compound  symmetry  case  experiment  functional  remark  result
CrRh  Pmma  +1.8% shear strain between [010] and [001]  -  r2SCAN  -  theoretical band gap 0.00 eV
CuGa₂Zn  Cmcm  -  -  PBEsol  -  V/N 15.1 Å3/atom
Al₂CoSn  Cmcm  lattice fixed to that of CoGaAl₂  -  r2SCAN  -  elastic-constant Debye temperature TD 418.3 K
C₁₂H₁₂O₄  C2/m  at a pressure of 3 GPa  -  PET-OMat-S+D3(BJ) (machine-learned potential)  without LO-TO splitting  ω_max(Γ) 3164 cm⁻¹
NbO₅Ta  Cm  +1.5% [001]/[010] shear strain  -  PBEsol  -  theoretical band gap 2.85 eV
AgAu₂Cd₂MgY₃  Ama2  -  -  TM  -  theoretical band gap 0.00 eV
Cd₂S₅SeZn₄  P3m1  -  -  Stillinger-Weber (force field)  -  lowest zone-center optical phonon frequency (negative if imaginary) 41.69 cm⁻¹
FeTe  Fm-3m  on the lattice of GaTe  unstrained FeTe (P4/nmm): ordered moment 2.3 μB (for Fe, approximate)  TASK  -  density of states within about 0.2 eV of the Fermi energy 2.083 states/eV per atom; Fermi-surface average of vF 1.157 10⁵ m/s; spin polarisation in the vicinity of the Fermi level -98.35 %; maximum local spin moment 3.680 Bohr magnetons
Ba3CaW2O6F8  P1  -  -  r2SCAN  doubtful  average electron effective mass 2.72 m0
Mo₆Ru₇  R3̄m  -  -  PBEsol  -  V/N 14.6 Å3/atom
indium suboxide  Imma  -  -  PBEsol  -  optical reflectivity at a wavelength of 589 nm 59.77 %; refractive index at a wavelength of 589 nm 2.089; absorption index k at 589 nm 3.351; refractive index at a wavelength of 193 nm 0.856; absorption index k at 193 nm 1.735
Fe₅GaPb₂  I4/mmm  -  -  PBEsol  -  V/N 14.6 Å3/atom